DFT results

Crystal	Symmetry	System	Functional	Remark	Result
(001) orthorhombic Ga₂InPd₈ surface	Immm	18.2 Å slab	r²SCAN	-	mean distance to the nearest neighbour 2.598 Å; distance between the film's outermost nuclei 16.38 Å; shortest distance between two atoms 2.493 Å
GaV₂C MAX phase	-	Ta substituting for vanadium (Ta_V), 25% Ta doping	vdW-DF-cx	-	density of states within about 0.4 eV of the Fermi level 0.540 states/eV per atom
(112̄0) rhombohedral AgYOSe surface	R3̄m	9.9 Å slab	r2SCAN+rVV10	-	calculated band gap 1.30 eV
monoclinic BiMnS₂	C2/m	-	r²SCAN	doubtful	bulk modulus 68 GPa
triclinic Co₃MoSiGe₃	P1	-	WC	-	density of states within about 0.4 eV of the Fermi level 0.845 states/eV per atom
rhombohedral Ir₃Fe₂	R3̄m	-	PET-OMat-S (machine-learned potential)	-	lowest optical phonon at the zone centre (negative if imaginary) 55.75 cm⁻¹
phi-In₂Ag	-	-	GGA-PBEsol	-	bulk modulus 66 GPa
(100) monoclinic Zn₂Pd₈Pt surface	C2/m	6.7 Å slab	mBEEF	doubtful: it includes the strain energy of another functional's geometry	surface energy 1.59 J/m2